| crystal | space group | case | method | remark | surface energy γ [J/m²] |
|---|---|---|---|---|---|
| ZrNi4As2(221) surface | P4_2/mnm, tetragonal | - | r2SCAN+rVV10 | - | 1.9 |
| DyPt3Si2(001) surface | C2/m, monoclinic | - | DFT-r2SCAN | - | 1.6 |
| chromium dioxide (CrO2) | Pnma, orthorhombic | (102)-oriented surface | DFT-r2SCAN | - | 0.8 |
| BaAl2Te2Se2(023) surface | Cccm, orthorhombic | - | r2SCAN+rVV10 | may be polar | 0.5 |
| Ta8Ru | I4/mmm | (301) surface | r2SCAN+rVV10 | - | 3.0 |
| TaW15B16 | C2 | (010) surface | DFT-r2SCAN | - | 2.6 |
| ordered Hg0.0625Zn0.9375GeO3(0001) surface | R3, rhombohedral | - | DFT-r2SCAN | - | 0.6 |
| CaY2S4 | Pnma | (001) surface | DFT-r2SCAN | - | 0.7 |